DFT results

compound  symmetry  system  theory  result
ordered In0.5Al0.5Sb  R3m  -  GGA-PBE  calculated smallest direct gap 0.203 eV
ordered Cd0.8Hg0.2Te  Imm2  -  Stillinger-Weber (force field)  volume 33.9 Å³ per atom
Si2CGe  P-4m2  -1% biaxial strain in the (001) plane  GFN1-xTB (tight binding)  volume 16.1 Å³ per atom
B3AlP2As2  Cm  -  GFN1-xTB (tight binding)  volume 14.6 Å³ per atom